Calculated properties

When the band of the twist of CH2 bonded to C and N (mixed with the wag of CH2 bonded to C and N; the higher in wavenumber of 2 such; one mode per cell) at the reacting site before the step O-H* + (O)2Hf(NEtMe)2* → (O)3Hf(NEtMe)* + HNEtMe (earlier: Hf(NEtMe)4 binds at O-H and loses NEtMe as HNEtMe, then the grafted group loses NEtMe as HNEtMe to another O-H) on amorphous SiO2 slab bearing 4.1 OH per square nanometer of surface (simulation cell of 1.5 nm²) is calculated with r2SCAN+rVV10 (remark: not checked against measurements; one small patch, and a learned potential made the glass), the absolute IR intensity A per cell (E-field perpendicular to the surface) is 0.6 km/mol.